Calculated properties

glassy InGaZnO₄, O atom (of a hydroxyl; neighbours Ga at 1.96 Å (which has 5 O), Zn at 2.07 Å (5 O), In at 2.55 Å (5 O); H at 1.000 Å; 1.0 Å from the defect) at interstitial H (charge -1; as a hydroxyl; nearest metals Ga at 2.6 Å, Zn at 2.6 Å, Zn at 2.8 Å, In at 2.9 Å and In at 3.1 Å) by r²SCAN (remark: such values missed their lab check; a learned potential made the glass; metals trap two of the electrons, and in HSE06 such forms are almost never as stable as charge +1) => nuclear quadrupole coupling constant C_Q of ¹⁷O -4.19 MHz, η (EFG) 0.72